Compound; Space group; Case; Method; Remark; γ_surf [J/m2]
Al2CoMn2B2(131) surface; Cmmm; -; r2SCAN meta-GGA; -; 2.32
niobium arsenide(103) surface; I41md; -; r²SCAN+rVV10; -; 2.24
BaAl2Te4; P4/nbm; (210) surface; r²SCAN+rVV10; -; 0.44
Cd8Mg7CaTe4Se12(12-1) surface; P1; -; r2SCAN meta-GGA; -; 0.40
GaFeMn(103) surface; Pnma; -; r2SCAN meta-GGA; -; 1.66
Ti15Sr8Ba8SiO48(112) surface; I4mm; -; r2SCAN meta-GGA; -; 1.39
rock-salt GaTe; Fm-3m; (110) surface; r2SCAN meta-GGA; -; 0.28
InNiHo2(103) surface; P4/mmm; nonmagnetic calculation; r2SCAN meta-GGA; perhaps lowered by a distortion; 1.12
As2Te2S(401) surface; C2/m; -; r²SCAN+rVV10; -; 0.22
SnGe2Si(101) surface; I-42d; -; r²SCAN+rVV10; -; 1.19
Ru16FeSi15(111) surface; Fm-3m; -; r2SCAN meta-GGA; -; 2.17
ScCu16La7O32(20-1) surface; C2; -; r2SCAN meta-GGA; may be polar; 1.18
IrMoTi3(110) surface; I4mm; -; r2SCAN meta-GGA; -; 2.17
Ni2Sc3(321) surface; P-1; nonmagnetic calculation; r2SCAN meta-GGA; -; 1.40
Os2HfSc(110) surface; Fm-3m; -; r2SCAN meta-GGA; -; 2.60
BeCu2GeS4(111) surface; I-42m; -; r2SCAN meta-GGA; may be polar; 0.56